DFT results

formula & symmetry & system & functional & remark & workfunction [eV] \\
\hline
Nb5Se4 & I4/m & (110) surface, 7.0 Å film & DFT-PBEsol & - & 3.63 \\
Ti2CrCo & P4/mmm & (110) face, 4.2 Å thick & DFT (LDA) & - & 3.98 \\
Ca2RhGeSn & C2/m & (010) face, 6.6 Å thick & DFT (r2SCAN) & - & 3.61 \\
InGeTe2 & R-3m & (11-20) surface, 8.5 Å film & DFT-PBEsol & - & 4.47 \\
SrCa4Mg & P4/mmm & (101) face, 11.6 Å thick & DFT (r2SCAN) & - & 2.80 \\
MnCu2Zn6 & C2/m & (010) face, 7.6 Å thick & HSE12 & not the ground state & 4.25 \\
Nb4ZnSi & P4/mcc & (101) face, 5.9 Å thick & r2SCAN+SOC & - & 4.01 \\
Ta3In2Se6 & R32 & (10-11) surface, 10.1 Å film & DFT-PBEsol & - & 4.11 \\
BaPdP & I41md & (100) surface, 6.6 Å film & TM & - & 3.23 \\
Ta4MnSi & P4/mcc & (101) face, 5.8 Å thick & DFT (LDA) & - & 4.08 \\
Ca6PdBi2 & - & (10-10) slab, thickness ≈ 7 Å, indices referred to the ordered cell, Y substituted for the outermost Ca & DFT-PBEsol & - & 3.21 \\
PtSe4 & - & point defect Ir_Pt in a sheet, 1 of 4 replaced & hybrid DFT (HSE06) & - & 5.43 \\
Y2ZnIn & - & (110) slab, ~10 Å thick, outermost In replaced by Sn & DFT (LDA) & - & 3.24 \\
ZrCuGeAs & P4/nmm & (100) surface, 9.2 Å film & DFT-PBEsol & - & 4.53 \\
Ta3Mo & Immm & (010) face, 6.9 Å thick & TASK & - & 4.54 \\
RhCo3 & P6_3/mmc & (0001) face, 4.1 Å thick & HSE03 & doubtful: the cells may be in different spin or electronic states, so their differences needn't come from the stated change & 4.49 \\